| crystal | symmetry | theory | volume [Å³/atom] |
|---|---|---|---|
| Mg2MoSe3 | P1 | r2SCAN+rVV10 | 20.3 |
| SnCoNiS<sub>4</sub> | P3m1, trigonal | r2SCAN+rVV10 | 19.7 |